PET-OMat-S (machine-learned potential) predicts that cubic YPt4In intermetallic in F-43m has a heat of formation of -0.8 eV/atom. DFT (r2SCAN) predicts that monoclinic sodium strontium bromide (Na2SrBr4) in C2/m has a heat of formation of -2.1 eV/atom. DFT (r2SCAN) predicts that tetragonal YSc2Rh3 intermetallic in P4/mmm has a heat of formation of -1.0 eV/atom. PET-MAD-S 1.6 (machine-learned potential) predicts that trigonal calcium tin telluride (CaSn2Te3) in P-3m1 has a heat of formation of -0.8 eV/atom. r2SCAN+D3(BJ) predicts that triclinic CuHSe in P-1 has a heat of formation of 0.0 eV/atom. DFT (LDA) predicts that orthorhombic Cd2MgSe2Te in Cmc21 (remark: doubtful: it includes the strain energy of another functional's geometry) has a heat of formation of -0.7 eV/atom. DFT (r2SCAN) predicts that trigonal GaGeO3 in P-31m has a heat of formation of -1.8 eV/atom. SevenNet-l3i5 (machine-learned potential) predicts that Zr2MoPt in Fm-3m has a heat of formation of -0.6 eV/atom. WC gives tetragonal PdBaGeSi2 in I4mm a heat of formation of -0.6 eV/atom. PET-OMat-S (machine-learned potential) predicts that hexagonal Nb2IrAl3 intermetallic in P63/mmc has a heat of formation of -0.6 eV/atom. vdW-DF3-opt1 gives Rb4HI2Cl in Cmmm (remark: doubtful: it includes the strain energy of another functional's geometry) a heat of formation of -1.4 eV/atom. DFT (PBEsol) gives cubic cesium rubidium magnesium chloride (CsRbMg2Cl6) in Fm-3m a heat of formation of -2.0 eV/atom. DFT (PBEsol) gives orthorhombic zirconium rhodium silicide (ZrRhSi) in Pnma a heat of formation of -1.2 eV/atom. DFT (r2SCAN) gives Nb2WAlC2 in P63mc a heat of formation of -0.5 eV/atom. DFT (PBEsol) predicts that trigonal Zn3Pb3Se5Te in P3m1 has a heat of formation of -0.4 eV/atom. DFT (r2SCAN) predicts that Zr2Zn in I4/mmm has a heat of formation of -0.2 eV/atom. DFT (r2SCAN) gives ZrGe3Si2N8 in R-3m a heat of formation of -0.5 eV/atom. hybrid DFT (HSE06) predicts that triclinic Pb2CdZnP3As in P1 (remark: doubtful: it includes the strain energy of another functional's geometry) has a heat of formation of 0.0 eV/atom. SCAN predicts that MgNi2Si2 in I4/mmm (remark: doubtful: it includes the strain energy of another functional's geometry) has a heat of formation of -0.4 eV/atom. DFT (r2SCAN) predicts that YAuGa in P63/mmc has a heat of formation of -0.9 eV/atom. DFT (r2SCAN) gives orthorhombic Ti4PdAg intermetallic in Cmmm a heat of formation of -0.2 eV/atom. DFT (PBEsol) predicts that rhombohedral potassium lutetium telluride (KLuTe2) in R-3m has a heat of formation of -1.3 eV/atom. DFT (PBEsol) predicts that In2Al2PSb3 in Pmm2 has a heat of formation of -0.1 eV/atom. hybrid DFT (HSE06) gives hexagonal Cu6InAl intermetallic in P-6m2 (remark: doubtful: it includes the strain energy of another functional's geometry) a heat of formation of -0.1 eV/atom.